Simulation summary

r2SCAN run on Cs2LiAuF6 (I4/mmm), +6.75% shear strain between [110] and [001] finished: ⟨dNN⟩ = 2.122 Å, min. Au–1NN distance = 1.940 Å, maximum first-shell bond length around gold = 1.940 Å
r2SCAN run on TiW (Imma), on the lattice of TiV finished: ⟨dNN⟩ = 2.641 Å, ⟨d⟩ from the W site to its 2 NNs = 2.582 Å
r2SCAN run on Ge5Si7 (P3m1), on the lattice of Sn5Si7 finished: ⟨dNN⟩ = 2.553 Å, ⟨d⟩ from the Ge site to its 4 NNs = 2.575 Å
r2SCAN run on ordered GaP0.125As0.75Sb0.125 (R3m), on the lattice of Al8PAs6Sb finished: ⟨dNN⟩ = 2.454 Å, ⟨d⟩ from the Ga site to its 4 NNs = 2.476 Å
r2SCAN run on CdHg5Te6 (P3m1), +1.6% uniaxial strain along [0001], other dimensions held finished: ⟨dNN⟩ = 2.859 Å, min. Te–1NN distance = 2.854 Å, maximum first-shell bond length around tellurium = 2.873 Å
r2SCAN+D3(BJ) run on RuSe2 (C2/m), +1.2% shear strain between [001] and [010] finished: ⟨dNN⟩ = 2.403 Å, min. Se–1NN distance = 2.359 Å, maximum first-shell bond length around selenium = 2.566 Å
r2SCAN run on In2Al3P4As (R3m), on the lattice of In2Ga3P4As finished: ⟨dNN⟩ = 2.431 Å, ⟨d⟩ from the Al site to its 4 NNs = 2.417 Å
r2SCAN run on Zr2Nb2CO3 (Cmmm), on the lattice of Zr2Nb2CN3 finished: ⟨dNN⟩ = 2.215 Å, ⟨d⟩ from the O site to its 6 NNs = 2.291 Å
r2SCAN run on zinc-blende BeS (F-43m), +2% biaxial strain in the (111) plane, other dimensions held finished: ⟨dNN⟩ = 2.119 Å, min. Be–1NN distance = 2.119 Å, maximum first-shell bond length around beryllium = 2.145 Å
r2SCAN run on Fr2KScI6 (Fm-3m), on the lattice of Fr2KYI6 finished: ⟨dNN⟩ = 3.280 Å, ⟨d⟩ from the Sc site to its 6 NNs = 2.909 Å
PBEsol run on Pb2ZnSn3S6 (C2/m), on the lattice of Pb2CdSn3S6 finished: ⟨dNN⟩ = 2.633 Å, ⟨d⟩ from the Zn site to its 6 NNs = 2.669 Å
r2SCAN run on Nb4AsP3 (Pmm2), -4.5% biaxial strain in the (001) plane, other dimensions held finished: ⟨dNN⟩ = 2.473 Å, min. P–1NN distance = 2.465 Å, maximum first-shell bond length around phosphorus = 2.476 Å